Calculated properties

Calculations on ZnSnAsSb (R3m) (+1% uniaxial strain along [1-100]) with DFT-PBEsol (remark: doubtful) yield a density of states within about 0.2 eV of the Fermi level of 0.054 states/eV per atom.

With DFT-PBE, we obtain for monoclinic TiPdSi2 (P2_1/m) a density of states within about 0.2 eV of the Fermi level of 0.348 states/eV per atom.

Calculations on Au3AgSn4 (R3) (+1% biaxial strain in the (0001) plane) with DFT (r2SCAN) yield a density of states within about 0.2 eV of the Fermi level of 0.442 states/eV per atom.

Calculations on monoclinic Zr2NiZnAl2 (C2/m) (-2% (001) biaxial strain) with DFT-PBE yield a density of states within about 0.2 eV of the Fermi level of 0.669 states/eV per atom, an energy relative to the unstrained cell of 8.857 meV/atom and a mean in-plane stress, positive in tension of -4.569 GPa.

With DFT (r2SCAN), we obtain for tetragonal NbWO4 (I-4m2) (+2.4% (001) biaxial strain) a density of states within about 0.2 eV of the Fermi level of 0.259 states/eV per atom, an energy relative to the unstrained cell of 29.99 meV/atom and a mean in-plane stress, positive in tension of 16.97 GPa.

Calculations on trigonal Ga3N2As (P3m1) (-1% (0001) biaxial strain) with MS2 yield a density of states within about 0.2 eV of the Fermi level of 0.114 states/eV per atom.

Calculations on orthorhombic Nb6BC3 (Amm2) with DFT (r2SCAN) yield a density of states within about 0.2 eV of the Fermi level of 0.398 states/eV per atom.

Calculations on orthorhombic ordered PbGe0.5Si2.5 (Cmm2) (using the Sn2GeSi5 cell parameters) with DFT (r2SCAN) yield a density of states within about 0.2 eV of the Fermi level of 0.033 states/eV per atom.